Calculated properties

Calculations on Pt3AlNi4 (space group Pmm2) with HSE06 yield an average DOS within approximately ±0.2 eV of the Fermi level of 0.289 states/eV per atom, an electron spin polarization in an energy window around EF of -19.78 % and a maximum local spin moment of 1.177 Bohr magnetons.